[r²SCAN+D3(BJ)-ATM] GaSe, nanosheet, uniaxial strain of +3% in the sheet plane, transverse to the shortest primitive vector: ionization energy = 6.0 eV
[r2SCAN meta-GGA] MoSeTe, sheet (remark: doubtful): ionization energy = 4.8 eV